Sn 5-atom cluster on α-cristobalite SiO2(101) with 4.9 F per square nanometre (lowest-energy structure found, unreacted with the surface) was studied in rev-vdW-DF2 (remark: the same calculation in r2SCAN+rVV10 missed its lab check), where its binding energy per atom against isolated adatoms (positive if bound) equals 2.29 eV, its energy to detach one atom as an isolated adatom equals 2.95 eV and its energy to split into adsorbed clusters of 3 and 2 atoms equals 3.89 eV.